First-principles data

At the r2SCAN+rVV10 level, FeGe2F6 [P-1] (-1% biaxial strain in the (001) plane) shows a longest distance from Fe to its first shell of neighbours of 2.083 Å.
According to GGA-PBEsol, Fe1 Ge1 Mn1 [Pmmn] (+2.4% (001) biaxial strain) has a longest distance from Fe to its first shell of neighbours of 2.657 Å and a strain normal to the (001) plane of -1.723 %.
At the r2SCAN+rVV10 level, C9Fe3O9Te2 [P-1] shows a longest distance from Fe to its first shell of neighbours of 1.781 Å.
At the GGA-PBEsol level, Co6 Fe1 Hf2 [C2/m] (+1% (010) biaxial strain) shows a longest distance from Fe to its first shell of neighbours of 2.459 Å and a strain normal to the (010) plane of -0.938 %.
According to r²SCAN, Fe13Ga3 [Amm2] (at 5 GPa) has a longest distance from Fe to its first shell of neighbours of 3.110 Å and a change in volume of -2.847 %.
At the r²SCAN level, Fe2 N3 Na1 Sr2 [C2/c] (-3% axial strain in the [100] direction) shows a longest distance from Fe to its first shell of neighbours of 1.930 Å and a mean transverse strain of 0.995 %.
At the HSE level, Al1 Fe3 In1 Si3 [P1̄] (+1% (001) biaxial strain) shows a longest distance from Fe to its first shell of neighbours of 2.871 Å and a strain normal to the (001) plane of -0.577 %.
At the GGA-PBEsol level, Fe1 Ge1 Pr1 Si1 [Amm2] shows a longest distance from Fe to its first shell of neighbours of 2.319 Å.